[DFT-PBE] (110)-oriented NbYBa2O6 surface (Fm-3m, #225), d_slab = 6.0 Å: E_vac − E_VBM = 5.0 eV
[vdW-DF-cx] LuYCl6 (C2, #5), 2D form, 1 monolayer: E_vac − E_VBM = 8.1 eV
[DFT (LDA)] (11-20)-oriented ZnBeO2 surface (P3m1, #156), d_slab = 7.4 Å: E_vac − E_VBM = 6.3 eV
[DFT-PBEsol] PtS2, 2D form, +2% in-plane biaxial strain: E_vac − E_VBM = 6.3 eV